{"formula": "SnGeO4", "sg": "Cmmm", "case": "under uniaxial strain of -1.5% in the [001] direction", "xc": "HSEsol", "calculated electronic band gap [eV]": 2.86}